| compound | symmetry | functional | theoretical band-gap energy [eV] |
|---|---|---|---|
| Ba8Sb5I | I-4 | HSE06 | 1.50 |
| LiTlSr₂Br₆ | R3 | HSE06 | 4.80 |